A slab model of the (001) surface of Nb<sub>8</sub>TaTi<sub>2</sub> (slab thickness of about 12 Å, surface indexed in the ordered cell) was studied in DFT-HSE06, where its computed electronic band gap equals 0.0 eV. Within MACE-MPA-0 (machine-learned potential), Cs<sub>2</sub>H<sub>2</sub>S<sub>4</sub>Th in P-1 is found to have a mean atomic volume of 30 A^3/atom. Within DFT-PBEsol, a Ca<sub>V</sub> center in B2 RuV (1 out of 16) is found to have a N(E) within ~0.4 eV of E<sub>F</sub> of 1.377 states/eV per atom. A F<sub>N</sub> center (site 2 of 2) in Al<sub>8</sub>C<sub>3</sub>N<sub>4</sub> in R-3m (1 out of 12) was studied in r2SCAN+D4, where its N(E) within ~0.4 eV of E<sub>F</sub> equals 0.079 states/eV per atom.